Q: What does r2SCAN+rVV10 give for orthorhombic As2CaK2Zn (Ibam, #72)?
A: The size of the Ca NMR quadrupolar coupling C_Q is 3.10 MHz, the highest Ca NQR frequency is 0.665 MHz, the zinc electric field gradient (V_zz) is -1.26 ×10²¹ V/m², the (V_xx − V_yy)/V_zz at the Zn site is 0.72, the size of the Zn NMR quadrupolar coupling C_Q is 3.71 MHz and the highest Zn NQR frequency is 1.03 MHz.

Q: What does r2SCAN+rVV10 give for triclinic CaB3O3(OH)5·H2O (P-1, #2)?
A: The H 1s electron count per atom (filled states) is 0.4, the normalized first moment of the occupied H 1s projected density of states about the VBM is -6.30 eV, the B 2p electron count per atom (filled states) is 1.1, the normalized first moment of the occupied B 2p projected density of states about the VBM is -5.02 eV, the O 2p electron count per atom (filled states) is 5.0 and the normalized first moment of the occupied O 2p projected density of states about the VBM is -2.94 eV.

Task: estimate the r2SCAN+rVV10 result for monoclinic Bi4SnSr (C2/m, #12).
Answer: volume 34 Å³/atom

Task: estimate the HSE06 result for orthorhombic F8Rb2U (Imm2, #44).
Answer: computed bandgap energy 4.6 eV

Task: estimate the r²SCAN result for orthorhombic BaPd4Pt (Cmmm, #65).
Answer: PDOS(E_F) of barium 5d orbitals per eV per atom of Ba 0.19, PDOS(E_F) of palladium 4d orbitals per eV per atom of Pd 0.83 and PDOS(E_F) of platinum 5d orbitals per eV per atom of Pt 0.93

Task: estimate the r²SCAN result for hexagonal Ga3Ni2Sc3 (P-62m, #189).
Answer: electronic density of states at the Fermi level N(E_F) 0.61 per eV per atom

Task: estimate the r²SCAN result for tetragonal Cs3F10Re2S (I4/mmm, #139).
Answer: electronic density of states N(E_F) with SO coupling 0.65 per eV per atom

Task: estimate the r²SCAN result for Ir2B3 (C2/m).
Answer: volume-normalised absorption cross-section of a small spherical particle in water over 400–700 nm 12 μm²/μm³ and volume-normalised absorption cross-section of a small spherical particle in water over 700–1350 nm 5.8 μm²/μm³

Task: estimate the r2SCAN+U+rVV10 result for triclinic BaBr8CsFe2 (P1, #1).
Answer: size of the Ba NMR quadrupolar coupling C_Q 27.9 MHz and highest Ba NQR frequency 14.8 MHz

Q: What does r²SCAN give for tetragonal FeMgP2Ru (I-4m2, #119)?
A: The plasma frequency is 2.55 eV, the Fermi-surface rms average of v_F is 2.66 ×10⁵ m/s, the ρλ is 22.1 ×10⁻¹⁶ Ω m², the lowest plasma frequency ω_p is 2.41 eV, the highest plasma frequency ω_p in any direction is 2.62 eV and the product of resistivity and electron mean free path along the most favourable axis is 21.1 ×10⁻¹⁶ Ω m².

Q: What does r²SCAN give for tetragonal Hf4NbZn3 (P4/mmm, #123)?
A: The niobium electric field gradient (V_zz) is 8.03 ×10²¹ V/m², the (V_xx − V_yy)/V_zz at the Nb site is 0.00, the size of the Nb NMR quadrupolar coupling C_Q is 62.1 MHz and the highest Nb NQR frequency is 10.4 MHz.

Q: What does r²SCAN give for tetragonal Al3Ir2Mn (P4/mmm, #123)?
A: The bulk modulus B is 169 GPa.